Calculated properties

Formula	Symmetry	Case	Theory	Remark	Result
HfO2	Pca21	La on Hf's site next to Sc on Hf's site	PBE0	-	binding energy (positive if they attract) (La_Hf(-1) + Sc_Hf(-1) → La_Hf–Sc_Hf(-2)) -0.11 eV
α-quartz SiO2	-	pair made of a sulfur atom occupying an oxygen lattice site and a copper interstitial	r²SCAN	S_O–Cu_i(+2) is lower with its parts further apart	binding energy (positive if they attract) (S_O(+1) + Cu_i(+1) → S_O–Cu_i(+2)) 0.26 eV
sapphire (Al2O3)	-	pair made of a nitrogen atom occupying an oxygen lattice site and a silicon atom occupying an aluminum lattice site	HSE06	-	binding energy (positive if they attract) (N_O(+2) + Si_Al(+1) → N_O–Si_Al(+3)) -0.56 eV; binding energy (positive if they attract) (N_O(+1) + Si_Al(+1) → N_O–Si_Al(+2)) -0.07 eV; binding energy (positive if they attract) (N_O(0) + Si_Al(+1) → N_O–Si_Al(+1)) 0.39 eV; binding energy (positive if they attract) (N_O(-1) + Si_Al(+1) → N_O–Si_Al(0)) 1.08 eV; binding energy (positive if they attract) (N_O(-1) + Si_Al(-1) → N_O–Si_Al(-2)) 0.60 eV